First-principles data

Task: estimate the PBEsol ΔSCF on r2SCAN+rVV10 geometries result for a surface Al atom (bonded to 3 N, and to C of the adsorbate; 1.7 Å below the adsorbate-free surface's top heavy atom; one of 2 alike) beside intact adsorbed AlMe3 on F-covered AlN(0001) (3 F per 4 topmost Al) (coverage 1.00 per nm²) (remark: its lab check passed, but had no case like this; the slab has an unscreened polarization field; the slab's own field lowers the top's lines by roughly 0.55 eV against the substrate's; its calibration, in a metal, may not carry over; a bond of the surface opens).
Answer: core-level Al 2p3/2 binding energy (from the vacuum level of the adsorbate-free surface, calibrated to one measured line) 79.74 eV